First-principles data

A Zn atom (with a share of the trapped electrons; neighbours O at 1.94, 2.02 and 2.26 Å; nearest metal Ga at 2.62 Å; 1.51 Å from the defect) at an O vacancy (charge 0; the missing O was bonded to 1 In, 1 Ga and 1 Zn; nearest metals Ga at 1.4 Å, Zn at 1.5 Å, In at 2.8 Å, Ga at 3.3 Å and Zn at 3.5 Å) in amorphous 1:1:4 indium-gallium-zinc oxide was studied in DFT (r2SCAN) (remark: not checked against measurements; a learned potential made the glass; with the core hole its sign may differ), where its initial-state Zn 1s binding-energy shift (relative to its element's mean in the defect-free film) equals 0.48 eV and its initial-state Zn 1s binding-energy shift (relative to the same atom without the defect) equals 0.85 eV.
Within DD-PBE0 on HSE06 geometries, a complex of a silicon-on-nitrogen antisite defect and a hydrogen interstitial in β-silicon nitride (charge state +1, total spin 1/2, N site with CN = 3 (avg. N–Si 1.74 Å), point group ≈ Cs) (remark: this charge is never the stable one) is found to have a net spin on all the H atoms of 0.00 electrons, a net spin on all the N atoms of 0.39 electrons and a net spin on all the Si atoms of 0.61 electrons.
rutile TiO2 with 2 Ti replaced by Sc and 2 by Ta in a supercell of 8 formula units (lowest arrangement found, stress-free, space group Ima2, the ideal rutile cell's axes a ≤ b, single domain at 0 K and fixed strain) was studied in DFT-PBEsol (remark: the same calculation in r2SCAN+rVV10 missed its lab check; functionals disagree on whether it's polar; seems to include a switch that may be irreversible; the cell is polar, so this may be a frozen ferroelectric's response; undoped rutile TiO2 comes out much too soft), where its permittivity between fields of ±1 MV/cm (along c) equals 288, its polarization induced by 1 MV/cm (along c, in the stiffer sense) equals 16.57 μC/cm², its energy density stored at 1 MV/cm (along c, in the stiffer sense) equals 6.14 J/cm³, its polarization induced by 1 MV/cm (along c, in the softer sense) equals 34.22 μC/cm² and its energy density stored at 1 MV/cm (along c, in the softer sense) equals 5.96 J/cm³.
A surface Ge atom (bonded to 3 Ge, and to F of the adsorbate; 0.5 Å below the adsorbate-free surface's top heavy atom) beside reacted NF3 (split into F2N (on Ge) and F (on Ge)) on pristine p(2×2)-reconstructed Ge(100) with buckled dimers (coverage 0.78 × 10¹⁴ cm⁻²) was studied in HSE06 ΔSCF on r²SCAN+rVV10 geometries (remark: a 3p hole stands in for the 3d one; other products may be lower), where its core-level Ge 3d5/2 binding energy (from the vacuum level of the adsorbate-free surface, calibrated to one measured line) equals 34.64 eV and its core-level Ge 3d5/2 binding-energy shift (relative to the substrate's own line) equals 0.81 eV.
Within r²SCAN+rVV10, a slab model of the orthorhombic Pca21 HfO2 (111) surface (free-standing, 4 cation layers) (4 adsorbed H2O per face in a 45 Å² cell, negative face given 1 H⁺ taken from the positive face, polar direction c) (remark: not checked against measurements) is found to have a surface energy (mean of both faces, relative to the crystal and free H2O at 0 K) of -0.29 J/m², an energy relative to the bulk monoclinic (P21/c) phase and free H2O at 0 K of -57.9 meV per cation, an energy of the crystal that it was cut from relative to the bulk monoclinic (P21/c) phase of 44.8 meV per cation and an energy change from the bare film (per cell, taking up H2O, negative if favorable) of -11.303 eV.
Within HSE06-D3(BJ)//r²SCAN+rVV10 with a ωB97M-V cluster correction, the etch step (*Si)3SiF + H2O(g) → (*Si)2SiF(OH) + *SiH (H2O breaking the Si-Si back bond) on fluorine-terminated silicon (111) with one Si-F bond per top-layer atom (simulation box with 1.15 nm² in-plane area) (remark: not checked against measurements) is found to have an adsorption energy before reaction (negative if bound) of -0.23 eV and a reaction energy (from the separated reactants to the product) of -0.35 eV.
the gas-phase reaction Ga(NEt2) → GaH + EtN=CHMe was studied in ωB97M-V//PBE0-D3(BJ) (remark: not checked against measurements), where its reaction enthalpy at 298 K equals 151.3 kJ/mol, its Gibbs energy of reaction at 298 K and 1 bar equals 103 kJ/mol, its Gibbs energy of reaction at 500 K and 1 bar equals 70 kJ/mol and its Gibbs energy of reaction at 700 K and 1 bar equals 36 kJ/mol.
A Ga atom (bonded to 4 O; 3.47 Å from the defect) at an O vacancy (charge 0; the missing O was bonded to 2 In and 2 Zn; nearest metals Zn at 1.7 Å, In at 1.7 Å, In at 2.3 Å, Zn at 3.0 Å and Ga at 3.5 Å) in amorphous 1:1:2 indium-gallium-zinc oxide was studied in HSE06 on r²SCAN geometries (remark: such values missed their lab check; a learned potential made the glass; the structure isn't a minimum in HSE06), where its quadrupole coupling C_Q of ⁷¹Ga equals 18.3 MHz.
Within PBEsol (partly with r²SCAN force constants) + T-matrix and Boltzmann transport, Zr on Ga's site in zinc-blende GaP (F-43m) (charge +1, no free-carrier scattering, 1e20 defects/cm³) (remark: the same calculation in r2SCAN missed its lab check on dopants that give free carriers; from a small supercell, whose images affect the defect strongly) is found to have a mean phonon-defect scattering rate from the mass change alone (0.5 THz) of 0.0011 ns⁻¹, a mean phonon-defect scattering rate from the mass change alone (1 THz) of 0.021 ns⁻¹, a mean phonon-defect scattering rate from the mass change alone (1.5 THz) of 0.16 ns⁻¹, a mean phonon-defect scattering rate from the mass change alone (2 THz) of 1.1 ns⁻¹ and a mean phonon-defect scattering rate from the mass change alone (3 THz) of 8.5 ns⁻¹.
Within r²SCAN on r²SCAN+rVV10 geometries, a surface Ru atom (bonded to 6 Al and 4 Ru, and to Cl of the adsorbate; 0.1 Å above the adsorbate-free surface's top heavy atom; one of 2 alike) beside intact adsorbed SiMe2Cl2 on clean RuAl(110) (coverage 1.00 × 10¹⁴ cm⁻²) (remark: at best metastable, as a reacted form is lower) is found to have a Bader charge of Ru (ground state) of -1.64 e and a Bader charge of Ru (with the core hole, counting its charge) of -1.48 e.
Within r²SCAN+rVV10, the band of the Al-N stretch of N bonded to Al and two C (mixed with the motion of the slab's own bonds; one mode per cell) at the reacting site after the step SiMe3(NMe2) → SiMe3* + NMe2* on bare AlN(10-10) (computational cell 0.9 nm² in area) (remark: the product may have lower forms) is found to have a mean length of the stretching bonds of 1.829 Å, a Cartesian force constant between the bond's two atoms (along the bond) of 15.1 eV/Å² and a share of the named motion in the band of 46 %.
the gas-phase EI fragmentation pathway MoClI + e⁻ → MoCl + I⁺ + 2e⁻ was studied in PBE0-D3(BJ)//ωB97X-D3(BJ) (remark: not checked against measurements; includes a large, rough spin-orbit shift), where its thermochemical threshold energy at 0 K equals 13.02 eV.